Calculated properties

1. Rh3Zn3Ti2 in Fmmm: LAK near-Fermi-level density of states (DOS, window half-width ≈ 0.4 eV) 0.481 states/eV per atom